Calculated properties

Formula & Symmetry & System & Method & Remark & Result \\
\hline
hexagonal La₂O₃ & #164 & Fe_{La} center, net spin 6 μB at charge +3 and 7 μB at charge +2, in a metastable form at charge +3 & r2SCAN & the same atoms are lower as another defect; may be a broken-symmetry spin state; the spin is unsure; a lower electronic state was found; the host also self-traps holes; from an extrapolated curve; such barriers missed their lab check, and real ones can be far lower & classical hole capture barrier at charge +2 from the configuration coordinate diagram 0.12 eV; Marcus barrier for hole capture in charge state +2 0.13 eV \\
monoclinic HfO2 & P21/c & C on O's site next to La on Hf's site, on the O site with 3 Hf neighbours at a mean 2.08 Å, net spin 1 μB at charge +2 and 2 μB at charge +1, in a metastable form at charge +2 & HSE06 & it has rearranged away from the named sites; one charge is never the lowest (negative U); such barriers missed their lab check, and real ones can be far lower & classical electron trapping barrier from configuration-coordinate potential energy curves, defect charge +2 before capture 0.58 eV; Marcus barrier for electron capture in charge state +2 0.65 eV \\
3C-SiC & F-43m & B on Si's site, net spin 1 μB at charge 0 and 0 μB at charge -1 & DD-r²SCAN & such barriers missed their lab check, and real ones can be far lower & classical electron trapping barrier from configuration-coordinate potential energy curves, defect charge 0 before capture 0.21 eV \\
Si & - & (Au_{Si} + Ga_{Si}) complex, net spin 1 μB at charge +1 and 2 μB at charge 0 & HISS & the spin is unsure; the carrier changes its orbital on the way; from an extrapolated curve; such barriers missed their lab check, and real ones can be far lower & classical hole capture barrier at charge 0 from the configuration coordinate diagram 0.04 eV \\
bixbyite In2O3 & Ia-3 & Hf on In's site next to a vacancy of O, on the In site with 6 O neighbours at a mean 2.19 Å, net spin 0 μB at charge +3 and 1 μB at charge +2 & HISS & the pair isn't bound at some charges; from an extrapolated curve; such barriers missed their lab check, and real ones can be far lower & classical electron trapping barrier from configuration-coordinate potential energy curves, defect charge +3 before capture 0.03 eV; Marcus barrier for electron capture in charge state +3 0.04 eV \\
monoclinic Ga₂O₃ & - & (S_{O} + V_{O}) complex, on the O site with 3 Ga neighbours at a mean 1.91 Å and the O site with 4 Ga neighbours at a mean 2.01 Å, net spin 0 μB at charge +2 and 1 μB at charge +1, in a metastable form at charge +1 & r2SCAN & one charge is never the lowest (negative U); one charge would lose its carrier to a band; the host also self-traps holes; from an extrapolated curve; such barriers missed their lab check, and real ones can be far lower & classical hole capture barrier at charge +1 from the configuration coordinate diagram 0.94 eV; Marcus barrier for hole capture in charge state +1 2.19 eV \\